crystal  space group  system  functional  remark  carbon-13 contact hyperfine coupling [MHz]  b(¹³C) (where A∥ = a + 2b) [MHz]  integrated spin magnetization in the atom's Voronoi volume [electrons]  net s-electron spin within the atom's projector augmented-wave sphere [electrons]  net p-electron spin within the atom's projector augmented-wave sphere [electrons]
4H-SiC  P63mc  interstitial H, 4H polytype, charge 0, spin 1/2, about C3v symmetry, nucleus: C with 4 Si at 1.88 to 1.89 Å, 2.31 Å from the atom with the most spin, mean of 3 alike  HSE06  this charge is never the stable one  17.5  4.18  0.037  0.003  0.019